Computed values

r²SCAN+rVV10 predicts that amorphous AlSiON (27.8 at.% Al, 15 at.% Si, 28.6 at.% O and 28.6 at.% N) (remark: a learned potential made the glass; this method failed its lab check; its conductivities tend to be low) has a Allen-Feldman thermal conductivity (100 K) of 0.522 W/(m K), a Allen-Feldman thermal conductivity (150 K) of 0.836 W/(m K), a Allen-Feldman thermal conductivity (200 K) of 1.08 W/(m K), a Allen-Feldman thermal conductivity (250 K) of 1.25 W/(m K), a Allen-Feldman thermal conductivity (400 K) of 1.56 W/(m K) and a Allen-Feldman thermal conductivity (500 K) of 1.66 W/(m K).
r²SCAN+rVV10 predicts that amorphous SiMgON (34.5 at.% Si, 8.1 at.% Mg, 17.8 at.% O and 39.6 at.% N) (remark: a learned potential made the glass; this method failed its lab check; its conductivities tend to be low) has a Allen-Feldman thermal conductivity (100 K) of 0.480 W/(m K), a Allen-Feldman thermal conductivity (150 K) of 0.763 W/(m K), a Allen-Feldman thermal conductivity (200 K) of 0.978 W/(m K), a Allen-Feldman thermal conductivity (250 K) of 1.14 W/(m K), a Allen-Feldman thermal conductivity (400 K) of 1.42 W/(m K) and a Allen-Feldman thermal conductivity (500 K) of 1.52 W/(m K).
r²SCAN+rVV10 predicts that amorphous Ge-Se-As-S (27 at.% Se, 22 at.% As and 22 at.% S, balance Ge) (remark: a learned potential made the glass; this method failed its lab check; its conductivities tend to be low) has a Allen-Feldman thermal conductivity (600 K) of 0.174 W/(m K).
r²SCAN+rVV10 predicts that amorphous Zr64Y36 oxynitride with 50% N (remark: a learned potential made the glass; this method failed its lab check; its conductivities tend to be low) has a Allen-Feldman thermal conductivity (100 K) of 0.487 W/(m K), a Allen-Feldman thermal conductivity (150 K) of 0.665 W/(m K), a Allen-Feldman thermal conductivity (200 K) of 0.787 W/(m K), a Allen-Feldman thermal conductivity (250 K) of 0.870 W/(m K), a Allen-Feldman thermal conductivity (400 K) of 0.997 W/(m K) and a Allen-Feldman thermal conductivity (500 K) of 1.03 W/(m K).
r²SCAN+rVV10 gives amorphous HfLuSiON (33.2 at.% Hf, 3.5 at.% Lu, 2.3 at.% Si, 30.5 at.% O and 30.5 at.% N) (remark: a learned potential made the glass; this method failed its lab check; its conductivities tend to be low) a Allen-Feldman thermal conductivity (600 K) of 0.900 W/(m K).
r²SCAN+rVV10 predicts that amorphous Ti-doped ZrO₂ (19 cation % Ti) (remark: a learned potential made the glass; this method failed its lab check; its conductivities tend to be low) has a Allen-Feldman thermal conductivity (600 K) of 1.25 W/(m K).
r²SCAN+rVV10 predicts that amorphous tin tungsten gallium oxide (Sn₀.₇₉W₀.₁₃Ga₀.₀₈O₂.₀₉) (remark: a learned potential made the glass; this method failed its lab check; its conductivities tend to be low) has a Allen-Feldman thermal conductivity (100 K) of 0.399 W/(m K), a Allen-Feldman thermal conductivity (150 K) of 0.526 W/(m K), a Allen-Feldman thermal conductivity (200 K) of 0.614 W/(m K), a Allen-Feldman thermal conductivity (250 K) of 0.676 W/(m K), a Allen-Feldman thermal conductivity (400 K) of 0.775 W/(m K) and a Allen-Feldman thermal conductivity (500 K) of 0.806 W/(m K).
r²SCAN+rVV10 predicts that amorphous Si86Ti14 oxide (remark: a learned potential made the glass; the cells have voids; this method failed its lab check; its conductivities tend to be low) has a Allen-Feldman thermal conductivity (600 K) of 1.09 W/(m K).
r²SCAN+rVV10 gives amorphous Si56Mg36Al8 oxide (remark: a learned potential made the glass; this method failed its lab check; its conductivities tend to be low) a Allen-Feldman thermal conductivity (600 K) of 1.20 W/(m K).
r²SCAN+rVV10 gives amorphous hafnium scandium oxide (Hf₀.₈₂Sc₀.₁₈O₁.₉₁) (remark: a learned potential made the glass; this method failed its lab check; its conductivities tend to be low) a Allen-Feldman thermal conductivity (600 K) of 0.989 W/(m K).
r²SCAN+rVV10 gives amorphous Te-Si-In (35 at.% Si and 12 at.% In, balance Te) (remark: a learned potential made the glass; this method failed its lab check; its conductivities tend to be low) a Allen-Feldman thermal conductivity (600 K) of 0.126 W/(m K).
r²SCAN+rVV10 gives amorphous titanium barium oxide (Ti₀.₅₉Ba₀.₄₁O₁.₅₉) (remark: a learned potential made the glass; this method failed its lab check; its conductivities tend to be low) a Allen-Feldman thermal conductivity (600 K) of 0.701 W/(m K).
r²SCAN+rVV10 gives amorphous tin aluminum oxide (Sn₀.₇₃Al₀.₂₇O₁.₈₆₅) (remark: a learned potential made the glass; this method failed its lab check; its conductivities tend to be low) a Allen-Feldman thermal conductivity (600 K) of 1.01 W/(m K).
r²SCAN+rVV10 gives amorphous hafnium aluminum oxide (Hf₀.₉Al₀.₁O₁.₉₅) (remark: a learned potential made the glass; this method failed its lab check; its conductivities tend to be low) a Allen-Feldman thermal conductivity (600 K) of 1.00 W/(m K).
r²SCAN+rVV10 predicts that amorphous P5Se68S27 (remark: a learned potential made the glass; this method failed its lab check; its conductivities tend to be low) has a Allen-Feldman thermal conductivity (100 K) of 0.113 W/(m K), a Allen-Feldman thermal conductivity (150 K) of 0.117 W/(m K), a Allen-Feldman thermal conductivity (200 K) of 0.119 W/(m K), a Allen-Feldman thermal conductivity (250 K) of 0.120 W/(m K), a Allen-Feldman thermal conductivity (400 K) of 0.121 W/(m K) and a Allen-Feldman thermal conductivity (500 K) of 0.121 W/(m K).
r²SCAN+rVV10 gives amorphous Te-Ge-As (14 at.% Ge and 8 at.% As, balance Te) (remark: a learned potential made the glass; this method failed its lab check; its conductivities tend to be low) a Allen-Feldman thermal conductivity (600 K) of 0.127 W/(m K).
r²SCAN+rVV10 gives amorphous In82Si18 oxide (remark: a learned potential made the glass; this method failed its lab check; its conductivities tend to be low) a Allen-Feldman thermal conductivity (600 K) of 0.754 W/(m K).
r²SCAN+rVV10 gives amorphous ITZO (Zn:Sn:In = 73:22:5) (remark: a learned potential made the glass; this method failed its lab check; its conductivities tend to be low) a Allen-Feldman thermal conductivity (100 K) of 0.459 W/(m K), a Allen-Feldman thermal conductivity (150 K) of 0.595 W/(m K), a Allen-Feldman thermal conductivity (200 K) of 0.687 W/(m K), a Allen-Feldman thermal conductivity (250 K) of 0.749 W/(m K), a Allen-Feldman thermal conductivity (400 K) of 0.842 W/(m K) and a Allen-Feldman thermal conductivity (500 K) of 0.870 W/(m K).
r²SCAN+rVV10 gives amorphous Ge40As10Te43S7 (remark: a learned potential made the glass; this method failed its lab check; its conductivities tend to be low) a Allen-Feldman thermal conductivity (600 K) of 0.152 W/(m K).
r²SCAN+rVV10 predicts that amorphous Te-Ga (21 at.% Ga, balance Te) (remark: a learned potential made the glass; this method failed its lab check; its conductivities tend to be low) has a Allen-Feldman thermal conductivity (100 K) of 0.118 W/(m K), a Allen-Feldman thermal conductivity (150 K) of 0.122 W/(m K), a Allen-Feldman thermal conductivity (200 K) of 0.123 W/(m K), a Allen-Feldman thermal conductivity (250 K) of 0.124 W/(m K), a Allen-Feldman thermal conductivity (400 K) of 0.125 W/(m K) and a Allen-Feldman thermal conductivity (500 K) of 0.125 W/(m K).
r²SCAN+rVV10 predicts that amorphous In78Ga22 oxide (remark: a learned potential made the glass; this method failed its lab check; its conductivities tend to be low) has a Allen-Feldman thermal conductivity (100 K) of 0.448 W/(m K), a Allen-Feldman thermal conductivity (150 K) of 0.587 W/(m K), a Allen-Feldman thermal conductivity (200 K) of 0.682 W/(m K), a Allen-Feldman thermal conductivity (250 K) of 0.747 W/(m K), a Allen-Feldman thermal conductivity (400 K) of 0.846 W/(m K) and a Allen-Feldman thermal conductivity (500 K) of 0.875 W/(m K).
r²SCAN+rVV10 predicts that amorphous SiN₀.₂₀₅ (2.543 g/cc) (remark: a learned potential made the glass; this method failed its lab check; its conductivities tend to be low) has a Allen-Feldman thermal conductivity (600 K) of 0.861 W/(m K).
r²SCAN+rVV10 gives amorphous Ti-doped HfO₂ (20 cation % Ti) (remark: a learned potential made the glass; this method failed its lab check; its conductivities tend to be low) a Allen-Feldman thermal conductivity (100 K) of 0.404 W/(m K), a Allen-Feldman thermal conductivity (150 K) of 0.567 W/(m K), a Allen-Feldman thermal conductivity (200 K) of 0.693 W/(m K), a Allen-Feldman thermal conductivity (250 K) of 0.787 W/(m K), a Allen-Feldman thermal conductivity (400 K) of 0.942 W/(m K) and a Allen-Feldman thermal conductivity (500 K) of 0.990 W/(m K).
r²SCAN+rVV10 gives amorphous SiN₀.₀₇₅ (2.479 g/cc) (remark: a learned potential made the glass; this method failed its lab check; its conductivities tend to be low) a Allen-Feldman thermal conductivity (100 K) of 0.456 W/(m K), a Allen-Feldman thermal conductivity (150 K) of 0.607 W/(m K), a Allen-Feldman thermal conductivity (200 K) of 0.695 W/(m K), a Allen-Feldman thermal conductivity (250 K) of 0.747 W/(m K), a Allen-Feldman thermal conductivity (400 K) of 0.816 W/(m K) and a Allen-Feldman thermal conductivity (500 K) of 0.835 W/(m K).